DFT results

NaCrSe₂ (R3̄m, rhombohedral), +1.5% shear strain between [0001] and [1-100] by PET-OMat-S (machine-learned potential) (remark: without LO-TO splitting) → top optical phonon 255 cm⁻¹
Ta₂O₅ (ditantalum pentoxide) (Cmmm, orthorhombic), +3% uniaxial strain along [100] by PET-OMat-S (machine-learned potential) → energy relative to the unstrained cell 9.508 meV/atom, uniaxial stress, positive in tension 7.243 GPa
Br₂Cl₃F₃ (Cm, monoclinic), -2.4% uniaxial strain along [010] by PBE+D3(BJ) → lattice constant a 8.561 Å, lattice constant b 6.141 Å, lattice constant c 6.564 Å, density 3.116 g/cm³, mean distance to the nearest neighbour 2.053 Å, shortest distance from Br to its first shell of neighbours 1.917 Å
KLaHfO4 (P4/nmm) by r²SCAN (remark: doubtful) → hole mass (harmonic mean over directions) 7.053 m_e
MgCd₂Zn₃O₆ (R3, rhombohedral) by SevenNet-l3i5 (machine-learned potential) → shear modulus (Hill average) 30.76 GPa, Young's modulus (Hill average) 84.38 GPa, elastic constant C11 152.2 GPa, elastic constant C12 90.77 GPa, elastic constant C13 84.58 GPa, elastic constant C33 162.2 GPa
Pb₇S₄Se₃ (R3̄m, rhombohedral), +2.25% uniaxial strain along [0001] by PET-OMat-S (machine-learned potential) → energy relative to the unstrained cell 1.827 meV/atom, uniaxial stress, positive in tension 0.954 GPa
Zr₂SeTe₃ (P3m1, trigonal) by GGA-PBE (remark: doubtful: it includes the strain energy of another functional's geometry) → energy of formation -1.00 eV per atom
LaMnSi (P4/nmm, tetragonal), no spin by GGA-PBEsol → volume 19.5 Å³ per atom
LiCu3O8 (Amm2) by MACE-MPA-0 (machine-learned potential) → lowest optical phonon at the zone centre (negative if imaginary) -31.14 cm⁻¹
Ag₃Bi₂SbS₆ (P3̄m1, trigonal), at 3 GPa by SevenNet-0 (machine-learned potential) → volume 21.3 Å³ per atom
CdMg₄S₅ (R3m, rhombohedral) by MACE-MPA-0 (machine-learned potential) (remark: without LO-TO splitting) → top optical phonon 393 cm⁻¹
Ru₃Cu₂NiAl₆ (Cmmm, orthorhombic), -1.2% uniaxial strain along [010] by GGA-PBEsol → volume 12.8 Å³ per atom